First-principles data

With HSE06 on r2SCAN geometries, we obtain for an O atom (bonded to 2 In, 1 Ga and 1 Zn; 3.37 Å from the defect) at an O vacancy (charge +2; the missing O was bonded to 1 In, 1 Ga and 1 Zn; nearest metals Zn at 2.4 Å, In at 2.9 Å, Ga at 3.2 Å, Ga at 3.3 Å and Ga at 3.4 Å) in a-InGaZnO (In:Ga:Zn = 1:3:2) (remark: such values missed their lab check; a learned potential made the glass) a quadrupole coupling C_Q of ¹⁷O of 3.52 MHz.
With harmonic transition-state theory on r2SCAN+rVV10//rev-vdW-DF2, we obtain for the reaction RuCp2* + H* → Ru(Cp)* + CpH* on Ru(0001) precovered with 10.1 H per nm² (1.59 nm² cell) (remark: the same calculation in rev-vdW-DF2 missed its lab check on clean surfaces' barriers; the search may have missed a lower arrangement of the layer; the path may rise further; only an estimate, as no saddle converged; may be too fast, as any rise to the separated fragments isn't counted) a log10 of the forward rate constant in s⁻¹ (200 °C, per site at unit coverages) of -7.4, a log10 of the forward rate constant in s⁻¹ (300 °C, per site at unit coverages) of -3.8 and a log10 of the forward rate constant in s⁻¹ (400 °C, per site at unit coverages) of -1.2.
With rev-vdW-DF2, we obtain for subsurface interstitial O under the Si-terminated C54-TiSi2(111) surface (axes a < b < c, the most weakly bound atom of an adsorbed layer of 10.3 O atoms/nm² (7 per cell), with the others left on the surface, most stable site up to 2.15 Å deep) (remark: the clean surface is partly reconstructed; metastable, as a structure with another adatom moved lies lower) a height of O above the clean surface's top atoms of -1.81 Å, a distance from O to the nearest Si of 1.80 Å, a distance from O to the nearest Ti of 2.05 Å, a distance from O to the nearest other O of the layer of 2.63 Å and a Bader charge of O of -1.54 e.
With r2SCAN, we obtain for a Ga atom (bonded to 4 O; 3.01 Å from the defect) at interstitial H (charge -1; as a hydroxyl; nearest metals Zn at 2.5 Å, In at 2.6 Å, In at 2.6 Å, Zn at 2.9 Å and Ga at 3.0 Å) in amorphous In-Ga-Zn oxide (In:Ga:Zn = 2:2:1) (remark: not checked against measurements; a learned potential made the glass; metals trap two of the electrons, and in HSE06 such forms are almost never as stable as charge +1; includes a lasting rearrangement of the glass; without the cell's charged background, about 0.2 eV higher per unit of positive charge; with the core hole its sign may differ) an initial-state Ga 1s binding-energy shift (relative to its element's mean in the defect-free film) of 0.34 eV and an initial-state Ga 1s binding-energy shift (relative to the same atom without the defect) of 0.12 eV.
With rev-vdW-DF2, we obtain for CCHCHCHC(a) → CHCHC(a) + CHC(a) on the rhodium (211) surface (remark: not checked against measurements) a reaction energy (each species adsorbed separately) of -0.08 eV.
With ωB97M-V//ωB97X-D3(BJ), we obtain for the gas-phase ligand exchange GeCl4 + Al(N(CH3)2)3 → GeCl3N(CH3)2 + Al(N(CH3)2)2Cl a Eckart tunneling factor at the highest transition state (100 °C) of 1, a Eckart tunneling factor at the highest transition state (200 °C) of 1, a Eckart tunneling factor at the highest transition state (300 °C) of 1 and a Eckart tunneling factor at the highest transition state (400 °C) of 1.
Calculations on a vacancy of Si in 3C-SiC in F-43m (3C polytype, charge -1, spin 3/2, about Td symmetry, nucleus: Si with 4 C at 1.88 to 1.89 Å, 4.65 Å from the atom with the most spin, mean of 12 alike) with HSE06 (remark: the isotropic part lacks core polarization) yield an isotropic ²⁹Si hyperfine coupling a of -1.14 MHz and an axial ²⁹Si hyperfine coupling b (A∥ = a + 2b) of -0.30 MHz.
With r2SCAN+rVV10, we obtain for a Cl atom (bonded to Si; accepting 2 H bonds from O) of intact adsorbed SiH3Cl on amorphous Al2O3 with 7.2 OH per nm² (coverage 0.90 per nm²) (remark: one small patch, and a learned potential made the glass; the surface is metastable, as it has a lower form; a bond of the surface opens) a bond length Cl-Si of 2.33 Å, a shortest hydrogen-bond length from H to its acceptor (accepted from O) of 2.14 Å and a height above the adsorbate-free surface's top heavy atom of 0.3 Å.
Calculations on the aqueous cleavage of the Si-O bond of Si(OSiH3)2(OCH3)-OSiH3 (a cluster model of SiO2) by F⁻ (3 further explicit waters, etchant at 1 mol/L, associative path) with B3LYP-D4/C-PCM (remark: this method missed its lab check) yield a Gibbs energy rise at 25 °C (between the two points that set ωB97M-V's barrier) of 96.6 kJ/mol.
With RPBE//rev-vdW-DF2, we obtain for SiH3OH_ads on molybdenum (321) (remark: the same calculation in rev-vdW-DF2 missed its lab check on binding energies; some starts fell apart, so it may be short-lived) a harmonic free energy of adsorption at 10 Pa (200 °C) of -0.34 eV, a harmonic free energy of adsorption at 10 Pa (300 °C) of -0.07 eV and a harmonic free energy of adsorption at 10 Pa (400 °C) of 0.21 eV.
Calculations on a complex of substitutional B and substitutional In in Si (net spin 0 μB at charge 0 and 1 μB at charge -1) with HSE06 (remark: the spin is unsure; such energies were too low in their lab check) yield a vertical emission energy if radiative (electron capture at charge 0) of 0.73 eV, a vertical photoionization energy (electron release from charge -1) of 1.01 eV, a vertical emission energy if radiative (hole capture at charge -1) of 0.13 eV and a vertical photoionization energy (hole release from charge 0) of 0.41 eV.
With ωB97M-V//ωB97X-D3(BJ), we obtain for gaseous BH(AsH3)⁻ (rearranged, anion of: (arsine)hydridoboron) a ground-state spin multiplicity of 2.